Calculated properties

HSE06-D3(BJ)//r²SCAN+rVV10 run on SiOCH, modeled as methylated amorphous SiO2 with 2.8 Si-CH3 and 1.4 OH per nm², hydridodimethylaluminium adsorbed on a full inhibitor layer of (dimethylamino)trimethylsilane (bound by SiMe3(NMe2) + H* → SiC3H9* + C2H7N; 0.7 per nm²), 1.45 nm² supercell (remark: not checked against measurements; one patch of a glass that a learned potential made; the slab may have a lower form) finished: energy of molecular adsorption, with negative values meaning bound = -0.89 eV
optB88-vdW//r²SCAN+rVV10 run on clean TiN(100), tricarbonyl(trimethylenemethane)ruthenium adsorbed on a full inhibitor layer of CF3C2H4SH (bound by CF3C2H4SH → C3H4SF3* + ½ H2; 5.6 per nm²), 1.78 nm² supercell (remark: not checked against measurements) finished: energy of molecular adsorption, with negative values meaning bound = -0.37 eV
rev-vdW-DF2//r²SCAN+rVV10 run on a-HfO2 with a surface OH coverage of 6.7 per nm², HfCl4 adsorbed on a full inhibitor layer of CF3COOH (bound by CF3COOH + OH* → C2O2F3* + H2O; 4.2 per nm²), 1.19 nm² supercell (remark: not checked against measurements; one patch of a glass that a learned potential made) finished: energy of molecular adsorption, with negative values meaning bound = -0.38 eV
rev-vdW-DF2//r²SCAN+rVV10 run on clean (110) surface of tungsten, WOCl4 adsorbed on a full inhibitor layer of aniline (bound by aniline → C6H6N* + ½ H2; 2.7 per nm²), less one molecule per cell,, 1.48 nm² supercell (remark: not checked against measurements) finished: energy of molecular adsorption, with negative values meaning bound = -4.47 eV
rev-vdW-DF2//r²SCAN+rVV10 run on clean (0001) surface of ruthenium, tris(acetylacetonato)rhodium adsorbed on a full inhibitor layer of (dimethylamino)trimethylsilane (bound by SiMe3(NMe2) → SiC5H14N* + ½ H2; 1.9 per nm²), less one molecule per cell,, 1.57 nm² supercell (remark: not checked against measurements) finished: energy of molecular adsorption, with negative values meaning bound = -1.41 eV